First-principles data

a-SiO₂ (4.1 OH/nm²), reaction O-[C4H12NSi]* + Hf(OtBu)4 → O-Hf(OtBu)3* + [C4H12NSi]OtBu (Hf(OtBu)4 = tetrakis(tert-butoxo)hafnium) at a full inhibitor layer of bis(dimethylamino)dimethylsilane (bound by SiMe2(NMe2)2 + H* → SiC4H12N* + C2H7N; 2.1 per nm²), less one molecule per cell,, slab cell with a surface area of 1.45 nm²
functional: optB88-vdW//r2SCAN+rVV10
remark: not checked against measurements; from a constrained structure, not a true saddle; one patch of a glass that a learned potential made; the reference layer relaxed to a lower form; the slab has a lower form
ΔE‡ relative to the separated reactants: 0.43 eV